DFT results

Calculations on the (11-20) surface of PtFeO2 (space group R-3m) (8.3 Å film) with r²SCAN+rVV10 yield a density of states within about 0.2 eV of the Fermi energy of 0.506 states/eV per atom, a spin polarisation in the vicinity of the Fermi level of 16.62 % and a max. atomic spin moment m_s of 3.941 Bohr magnetons.

Calculations on La4Ga2Al (space group R-3m) with WC yield a density of states within about 0.2 eV of the Fermi energy of 1.081 states/eV per atom.

With LDA (VWN), we obtain for a cubic titanium trialuminide(111) slab (9.1 Å thick) a density of states within about 0.2 eV of the Fermi energy of 0.431 states/eV per atom.

Calculations on the (010) surface of NbRu4CuAl4 (space group Amm2) (8.4 Å film) with BEEF-vdW yield a density of states within about 0.2 eV of the Fermi energy of 0.474 states/eV per atom.

Calculations on a monoclinic La3Rh4Ga2(010) slab (space group C2/m) (6.3 Å thick) with DFT-PBEsol yield a density of states within about 0.2 eV of the Fermi energy of 0.531 states/eV per atom.

With MS-PBEl, we obtain for an orthorhombic HfFeP(100) slab (space group Pnma) (15.5 Å thick) a density of states within about 0.2 eV of the Fermi energy of 0.638 states/eV per atom.

With DFT-HSE06, we obtain for tetragonal LaCoBN (space group P4/nmm) a density of states within about 0.2 eV of the Fermi energy of 0.141 states/eV per atom.

Calculations on a tetragonal FePt2(110) slab (space group I4/mmm) (9.6 Å thick) with DFT-HSE06 yield a density of states within about 0.2 eV of the Fermi energy of 0.325 states/eV per atom, a spin polarisation in the vicinity of the Fermi level of -19.66 % and a max. atomic spin moment m_s of 3.657 Bohr magnetons.

Calculations on a tetragonal ScPd5Ag2(100) slab (space group I4/mmm) (6.0 Å thick) with WC (remark: doubtful) yield a density of states within about 0.2 eV of the Fermi energy of 0.434 states/eV per atom.

Calculations on a (110) film of RhPt2Al3 (about 8 Å thick) with DFT-HSE06 yield a density of states within about 0.2 eV of the Fermi energy of 0.279 states/eV per atom.

With DFT-PBEsol, we obtain for an orthorhombic Ru2PtCuAl2(100) slab (space group Cmmm) (8.3 Å thick) a density of states within about 0.2 eV of the Fermi energy of 1.037 states/eV per atom.

Calculations on a monoclinic ZrTiSiGe(010) slab (space group Pm) (5.5 Å thick) with vdW-DF3-opt2 (remark: doubtful) yield a density of states within about 0.2 eV of the Fermi energy of 0.429 states/eV per atom.